Calculated properties

- S added to a threefold-coordinated C atom (bonded to three Si) near the interface of SiO$_2$ with the polar surfaces of 4H-SiC, 0.9 Å deep in 4H-SiC, interface 2, C-face (000-1) 4H-SiC/SiO$_2$: HISS (remark: one site in one model; the site was built around H, so may be tight; a lower structure may be missing; its depth differs with its charge; not checked against measurements) passivation reaction energy (negative if exothermic) exchanging atoms with orthorhombic S8 (Fermi level at mid-gap of 4H-SiC) 0.38 eV, passivation reaction energy (negative if exothermic) from H2S, releasing H2 (Fermi level at mid-gap of 4H-SiC) 0.87 eV
- interstitial H near the interface of pseudomorphic In0.5Ga0.5As on InP(001), 3.1 Å into the In0.5Ga0.5As from interface 1, bonded to 1 As at charge +1, bonded to 1 Ga at charge -1: HSE06 (remark: one site in one model) net magnetic moment (spin only) in charge state +1 0.00 Bohr magnetons, minimum bond length at the H atom (H–As bond), charge state +1 1.531 Å, IAO partial charge on H (charge state +1) -0.04 e
- rutile stannic oxide, Tc on the Sn site (Tc$_\text{Sn}$), overall spin moment 1 μB when the defect charge is +2, 2 μB when it is +1: HISS + one-dimensional multiphonon theory with HSE06 coupling (remark: such values missed their lab check badly, and real capture can be far faster) direct nonradiative multiphonon hole capture cross section at room temperature, initial charge state +1 1.2e-18 cm²
- In-Ga-Zn oxide (amorphous, 1:4:1 metal atomic ratio), In atom (bonded to 5 O; to 4 O without the defect; 2.05 Å from the defect) at an O vacancy holding one H (charge +1; as H on metal; the missing O was bonded to 1 In and 2 Ga; nearest metals Ga at 2.0 Å, In at 2.1 Å, Ga at 2.2 Å, Ga at 3.1 Å and In at 3.6 Å): r²SCAN (remark: such values missed their lab check, which had only other elements; a learned potential made the glass) quadrupole coupling constant C_Q of ¹¹⁵In 101 MHz, quadrupolar asymmetry parameter η$_Q$ 0.67